DFT results

## Ge2 La1 Ni8 Y1 (space group Immm)
DFT-HSE06 results
density of states within about 0.4 eV of the Fermi level: 0.426 states/eV per atom
energy of mixing from LaNi4Ge and YNi4Ge in the Cmmm structure: 0.262 meV/atom

## Sn1 Te1 (space group P6_3/mmc)
DFT-PBEsol results
density of states within about 0.4 eV of the Fermi level: 0.240 states/eV per atom
highest zone-centre vibration of the computed cell: 134.1 cm⁻¹

## AlInGa2N2As2 (space group Pm)
optB88-vdW results
density of states within about 0.4 eV of the Fermi level: 0.040 states/eV per atom

## ZrTi5Sn2 (space group I4/mmm)
WC results
density of states within about 0.4 eV of the Fermi level: 1.449 states/eV per atom

## Lu1 O4 W1 (space group P2/c)
DFT-HSE06 results
density of states within about 0.4 eV of the Fermi level: 0.221 states/eV per atom

## Zr2S (space group Cmcm)
DFT (LDA) results
density of states within about 0.4 eV of the Fermi level: 0.611 states/eV per atom

## B19 AuCd
DFT-HSE06 results
density of states within about 0.4 eV of the Fermi level: 0.255 states/eV per atom
highest zone-centre vibration of the computed cell: 144.1 cm⁻¹

## ordered PbGe0.5Sn0.5 (space group R-3m)
DFT-HSE06 results
density of states within about 0.4 eV of the Fermi level: 0.156 states/eV per atom

## Ir1 Nb1 Ni2 Ta2 (space group I4mm)
SOGGA results
density of states within about 0.4 eV of the Fermi level: 0.901 states/eV per atom
energy of mixing from Nb3IrNi2 and Ta3IrNi2 in the P4/mmm structure: -1.566 meV/atom

## Au2 Cd1 Ge1 S3 Te1 (space group Cm)
DFT-PBEsol results
density of states within about 0.4 eV of the Fermi level: 0.105 states/eV per atom
highest zone-centre vibration of the computed cell: 351.7 cm⁻¹

## Ge5Pb3C6 (space group Cm)
DFT-PBEsol results
density of states within about 0.4 eV of the Fermi level: 0.273 states/eV per atom

## ordered Sr0.5Ca0.5Sb2 (space group P-1)
r2SCAN+rVV10 results
density of states within about 0.4 eV of the Fermi level: 0.255 states/eV per atom

## C3 N3 Ta2 Ti4 (space group P3m1)
DFT-PBEsol results
density of states within about 0.4 eV of the Fermi level: 0.330 states/eV per atom
shear modulus (Hill average): 163.7 GPa
Young's modulus (Hill average): 414.0 GPa
elastic constant C11: 570.3 GPa
elastic constant C12: 169.8 GPa
elastic constant C13: 139.6 GPa

## Ru3 Si2 W1 (space group P4/mmm)
vdW-DF-C09 results
density of states within about 0.4 eV of the Fermi level: 0.421 states/eV per atom

## Mo2 S8 Ta1 V1 (space group Pmm2)
rVV10 results
density of states within about 0.4 eV of the Fermi level: 0.546 states/eV per atom

## Cd1 Ti2 (space group Fmmm)
LDA (VWN) results
density of states within about 0.4 eV of the Fermi level: 0.800 states/eV per atom

## Bi1 Nb3 Ta2 (space group Amm2)
DFT (LDA) results
density of states within about 0.4 eV of the Fermi level: 0.798 states/eV per atom

## Bi1 In4 Pd4 Sb3 (space group P-43m)
DFT-PBEsol results
density of states within about 0.4 eV of the Fermi level: 0.412 states/eV per atom

## IrAgCu3 (space group Cm)
DFT-PBEsol results
density of states within about 0.4 eV of the Fermi level: 0.541 states/eV per atom
highest zone-centre vibration of the computed cell: 264.0 cm⁻¹

## ordered Hf1.25Zr0.75O (space group Cm)
DFT-r2SCAN results
density of states within about 0.4 eV of the Fermi level: 0.368 states/eV per atom
highest zone-centre vibration of the computed cell: 452.4 cm⁻¹
energy of mixing from Zr2O and Hf2O in the Pnnm structure: 2.639 meV/atom

## Au2Ca2BiSb (space group P-4m2)
DFT-r2SCAN results
density of states within about 0.4 eV of the Fermi level: 0.087 states/eV per atom
highest zone-centre vibration of the computed cell: 199.0 cm⁻¹
energy of mixing from AuCaBi and AuCaSb in the F-43m structure: 2.145 meV/atom

## Cr1 Ru3 (space group Pm-3m)
DFT (LDA) results
density of states within about 0.4 eV of the Fermi level: 1.188 states/eV per atom

## ScAgAl (space group Amm2)
DFT-PBEsol results
remark: doubtful: it relaxed to a cell whose proportions differ from the given one's by over 8%
density of states within about 0.4 eV of the Fermi level: 0.687 states/eV per atom
highest zone-centre vibration of the computed cell: 306.1 cm⁻¹

## In3 Zr1 (space group Fmmm)
DFT-PBEsol results
density of states within about 0.4 eV of the Fermi level: 0.389 states/eV per atom